Within DFT-HSE06, a nearest-neighbor Ag_Zn–Mg_Zn pair in wurtzite ZnO [P63mc, no. 186] (charge 0, spin 1/2, about C1 symmetry, nucleus: Mg with 4 O at 1.92 to 1.96 Å, part of the defect, 3.37 Å from the atom with the most spin) (remark: the isotropic part lacks core polarization) is found to have a ²⁵Mg A-tensor eigenvalue closest to zero of 0.41 MHz, a magnesium-25 hyperfine interaction along the principal axis of second-strongest coupling of 0.76 MHz and a ²⁵Mg principal hyperfine coupling constant of largest magnitude of 0.79 MHz. A nearest-neighbor Li_Mg–H_i pair in cubic MgO [Fm-3m, no. 225] (charge -1, spin 1/2, about C3v symmetry, nucleus: Mg with 1 H at 1.97 Å and 6 O at 2.10 to 2.14 Å, 1.97 Å from the atom with the most spin, mean of 3 alike) was studied in DFT-HSE06 (remark: this charge is never the stable one; the isotropic part lacks core polarization), where its ²⁵Mg A-tensor eigenvalue closest to zero equals 1.65 MHz, its magnesium-25 hyperfine interaction along the principal axis of second-strongest coupling equals 3.42 MHz and its ²⁵Mg principal hyperfine coupling constant of largest magnitude equals 3.42 MHz. A nearest-neighbor Li_Ga–Mg_Ga pair in wurtzite GaN [P63mc, no. 186] (charge -1, spin 1, about Cs symmetry, nucleus: Mg with 4 N at 2.02 to 2.05 Å, part of the defect, 2.04 Å from the atom with the most spin) was studied in DFT-HSE06 (remark: the isotropic part lacks core polarization), where its ²⁵Mg A-tensor eigenvalue closest to zero equals 0.88 MHz, its magnesium-25 hyperfine interaction along the principal axis of second-strongest coupling equals 1.97 MHz and its ²⁵Mg principal hyperfine coupling constant of largest magnitude equals 2.06 MHz.